DFT results

| formula | case | method | remark | 0 K thermochemical limit for the reaction [eV] |
|---|---|---|---|---|
| electron-attachment-induced OH loss from gas-phase SnH3(OH) giving SnH3⁻ | - | B2GP-PLYP-D3(BJ)//ωB97X-D3(BJ) | not checked against measurements | 2.02 |
| NH2⁺ + RuF + 2e⁻ fragmentation channel of gas-phase RuF(NH2) under electron impact | - | r2SCAN-D4//ωB97X-D3(BJ) | not checked against measurements | 14.56 |
| gas-phase dissociative ionization e⁻ + SiMe2(OSiMe3)2 → (CH3)3SiOSi(CH3)OSi(CH3)3⁺ + CH3 + 2 e⁻ | parent molecule: octamethyltrisiloxane | PBE0-D3(BJ)//ωB97X-D3(BJ) | not checked against measurements | 9.45 |
| the gas-phase ion-pair formation e⁻ + Ni(CO)2(NH3) → Ni(CO)2⁻ + NH3⁺ + e⁻ | - | ωB97M-V//ωB97X-D3(BJ) | not checked against measurements; the double hybrid and the other functionals disagree | 10.54 |
| gas-phase ion-pair formation e⁻ + MoCl4(NCMe) → MoCl4⁻ + MeCN⁺ + e⁻ | NCMe: acetonitrile | r2SCAN-D4//ωB97X-D3(BJ) | not checked against measurements | 9.97 |
| the gas-phase dissociative ionization e⁻ + ZnH → Zn⁺ + H + 2 e⁻ | - | PBE0-D3(BJ)//ωB97X-D3(BJ) | not checked against measurements | 10.21 |
| gas-phase dissociative ionization e⁻ + Ru(OMe)2 → Ru(OMe)⁺ + OCH3 + 2 e⁻ | - | ωB97M-V//ωB97X-D3(BJ) | not checked against measurements | 10.61 |
| gas-phase dissociative electron attachment e⁻ + SeH(SMe) → SeH⁻ + SMe | - | CCSD(T)//ωB97X-D3(BJ) | not checked against measurements | 0.18 |
| gas-phase DEA reaction CFClI2 + e⁻ → CFClI⁻ + I | - | B2GP-PLYP-D3(BJ)//ωB97X-D3(BJ) | not checked against measurements | -0.40 |
| ReS⁺ + S + 2e⁻ channel in electron ionization of gaseous ReS2 | - | CCSD(T)//ωB97X-D3(BJ) | not checked against measurements; some of this molecule's thresholds have a large triples correction | 13.01 |
| gas-phase ion-pair formation e⁻ + Ga(EtCp) → Ga⁺ + EtCp⁻ + e⁻ | - | r2SCAN-D4//ωB97X-D3(BJ) | not checked against measurements | 8.06 |
| H⁻ formation via the gas-phase ion-pair process TaH + e → H⁻ + Ta⁺ + e | - | CCSD(T)//ωB97X-D3(BJ) | not checked against measurements; includes a large, rough spin-orbit shift; a ground state's spin is unsure; an atom's spin-orbit lowering may be too small | 9.27 |
| the gas-phase ion-pair formation e⁻ + MoO2(acac)2 → MoO2(acac)⁺ + acac⁻ + e⁻ | acac: acetylacetonato | ωB97M-V//ωB97X-D3(BJ) | not checked against measurements | 7.60 |
| gas-phase dissociative electron attachment e⁻ + Ni(dmap)2 → Ni(dmap)⁻ + dmap | dmap: 1-dimethylamino-2-propoxo | PBE0-D3(BJ)//ωB97X-D3(BJ) | not checked against measurements; the double hybrid and the other functionals disagree; a ground state's spin is unsure | 3.86 |
| the gas-phase dissociative ionization e⁻ + MoClBr3 → MoClBr2⁺ + Br + 2 e⁻ | - | PBE0-D3(BJ)//ωB97X-D3(BJ) | not checked against measurements | 11.62 |
| gas-phase dissociative ionization e⁻ + WCl5(OiPr) → WCl5 + OiPr⁺ (rearranged) + 2 e⁻ | - | ωB97M-V//ωB97X-D3(BJ) | not checked against measurements | 8.30 |